At the DFT-PBEsol level, wurtzite Al0.67Sc0.33N with Y on 16.7% of the cation sites (stress-free, one quasi-random Al24Sc16Y8N48 cell, uniform polarization reversal through the layered hexagonal structure) (remark: not checked against measurements) shows a switching barrier of 58.2 meV per formula unit and an energy of the reversed state relative to the start, with the dopants left in place of -0.2 meV per formula unit. At the DFT (LDA) level, polar orthorhombic (Pca21) HfO2 with Si on 6.25% of the cation sites ((111) film at 0% biaxial strain, one quasi-random Hf30Si2O64 cell, uniform polarization reversal with the polar and spacer layers swapping roles) (remark: not checked against measurements; another path to the same state is lower) shows a switching barrier of 65.6 meV per formula unit. At the DFT (LDA) level, Y,Ta-codoped polar orthorhombic HfO₂ (Pca2₁) with 12.5% Y and 12.5% Ta on the cation sites (zero stress, single Hf₂₄Y₄Ta₄O₆₄ SQS, lowest-energy unconstrained switching path found, 32 f.u. reversed) (remark: not checked against measurements) shows a switching barrier of 40.4 meV per formula unit. According to DFT-r2SCAN, wurtzite GaN with Lu on 8.33% of the cation sites ((0001) film at +2% biaxial strain, one quasi-random Ga44Lu4N48 cell, uniform polarization reversal through the layered hexagonal structure) (remark: not checked against measurements) has a switching barrier of 419.6 meV per formula unit, an energy of the reversed state relative to the start, with the dopants left in place of 0.1 meV per formula unit and a spontaneous polarization (half the charge switched along c) of 120.3 μC/cm². According to DFT (LDA), polar orthorhombic (Pca21) ZrO2 with Ce on 9.38% of the cation sites (stress-free, one quasi-random Zr29Ce3O64 cell, uniform polarization reversal through the tetragonal structure) (remark: not checked against measurements) has a switching barrier of 22.2 meV per formula unit, an energy of the reversed state relative to the start, with the dopants left in place of 3.0 meV per formula unit and a spontaneous polarization (half the charge switched along c) of 51.2 μC/cm². At the HSE06 on r²SCAN+rVV10 geometries level, strontium-doped Hf₀.₅Zr₀.₅O₂ in the polar Pca2_1 phase, Sr on 3.12% of cation sites with compensating V_O on 1.56% of O sites (σ = 0, one Zr₁₆Hf₁₅SrO₆₃ SQS supercell, coherent polarization reversal with polar/spacer layer exchange) (remark: not checked against measurements) shows a switching barrier of 53.2 meV per formula unit. According to r²SCAN+rVV10, Al,Nb-codoped polar orthorhombic HfO₂ (Pca2₁) with 6.25% Al and 6.25% Nb on the cation sites (zero pressure, single Hf₂₈Al₂Nb₂O₆₄ SQS realization, uniform (no nucleation or domain walls) switching through the tetragonal phase) (remark: not checked against measurements; the tetragonal structure is distorted) has a switching barrier of 48.9 meV per formula unit, an energy of the reversed state relative to the start, with the dopants left in place of 3.4 meV per formula unit and a spontaneous polarization (half the charge switched along c) of 49.5 μC/cm². At the r²SCAN+rVV10 level, wurtzite ZnO with Be on 16.7% of the cation sites (stress-free, one quasi-random Zn40Be8O48 cell, uniform polarization reversal through the layered hexagonal structure) (remark: not checked against measurements) shows a switching barrier of 170.3 meV per formula unit, an energy of the reversed state relative to the start, with the dopants left in place of -0.3 meV per formula unit and a spontaneous polarization (half the charge switched along c) of 90.6 μC/cm². At the DFT-r2SCAN level, Mg/Si co-substituted wurtzite AlN with cation-site fractions of 16.7% Mg and 16.7% Si (zero stress, one Al₃₂Mg₈Si₈N₄₈ SQS supercell, coherent switching path through the planar layered-hexagonal structure) (remark: not checked against measurements) shows a switching barrier of 253.5 meV per formula unit, an energy of the reversed state relative to the start, with the dopants left in place of 1.1 meV per formula unit and a spontaneous polarization (half the charge switched along c) of 134.2 μC/cm². According to r²SCAN+rVV10, polar orthorhombic (Pca21) ZrO2 with Ba on 3.12% of the cation sites and compensating vacancies on 1.56% of the O sites ((001) film at +3% biaxial strain, one quasi-random Zr31BaO63 cell, uniform polarization reversal with oxygen crossing the cation planes, through Pbcm) (remark: not checked against measurements) has a switching barrier of 142.7 meV per formula unit, an energy of the reversed state relative to the start, with the dopants left in place of 0.0 meV per formula unit and a spontaneous polarization (half the charge switched along c) of 70.9 μC/cm². At the DFT (LDA) level, polar orthorhombic (Pca2_1) Hf₀.₅Zr₀.₅O₂, La on 3.12% of cation sites, Y on 3.12% of cation sites, compensating O vacancies on 1.56% of O sites (fully relaxed, one Hf₁₅Zr₁₅LaYO₆₃ SQS, uniform shift-across (SA) switching path through Pbcm, O passing through the cation planes) (remark: not checked against measurements) shows a switching barrier of 140.8 meV per formula unit, an energy of the reversed state relative to the start, with the dopants left in place of -2.3 meV per formula unit and a spontaneous polarization (half the charge switched along c) of 65.7 μC/cm². At the DFT-PBEsol level, polar orthorhombic ZrO₂ (space group Pca2₁) ((111) thin film, +3% biaxial misfit strain, collective polarization reversal passing through the tetragonal structure) (remark: not checked against measurements; the tetragonal structure is no minimum here, so the path may pass by others) shows a switching barrier of 16.0 meV per formula unit and a spontaneous polarization (half the charge switched along c) of 43.6 μC/cm². At the HSE06 on r²SCAN+rVV10 geometries level, Ge-doped polar orthorhombic Hf₀.₅Zr₀.₅O₂ (Pca2₁) with Ge on 6.25% of cation sites ((001) film, -2% biaxial strain, Hf₁₅Zr₁₅Ge₂O₆₄ SQS cell, homogeneous polarization switching via Pbcm with O crossing the cation planes) (remark: not checked against measurements) shows a switching barrier of 165.3 meV per formula unit. According to DFT (LDA), Pca2_1 ZrO₂:Sc with 6.25% Sc on the cation sublattice and 1.56% compensating plus 1.56% uncompensated V_O on the O sublattice (σ = 0, one Zr₃₀Sc₂O₆₂ SQS supercell, coherent polarization reversal with polar/spacer layer exchange) (remark: not checked against measurements) has a switching barrier of 30.2 meV per formula unit, an energy of the reversed state relative to the start, with the dopants left in place of 8.8 meV per formula unit and a spontaneous polarization (half the charge switched along c) of 55.6 μC/cm². At the r²SCAN+rVV10 level, scandium-doped ZrO₂ in the polar Pca2_1 phase, Sc on 12.5% of cation sites with compensating V_O on 3.12% of O sites (zero stress, single Zr₂₈Sc₄O₆₂ SQS, lowest-energy unconstrained switching path found, 32 f.u. reversed) (remark: not checked against measurements; the polar phase is strongly distorted) shows a switching barrier of 8.4 meV per formula unit. According to DFT-r2SCAN, polar orthorhombic (Pca21) Hf0.5Zr0.5O2 with Sc on 6.25% of the cation sites and compensating vacancies on 1.56% of the O sites ((001) film at -1% biaxial strain, one quasi-random Hf15Zr15Sc2O63 cell, uniform polarization reversal through the tetragonal structure) (remark: not checked against measurements) has a switching barrier of 49.0 meV per formula unit, an energy of the reversed state relative to the start, with the dopants left in place of 6.6 meV per formula unit and a spontaneous polarization (half the charge switched along c) of 51.5 μC/cm².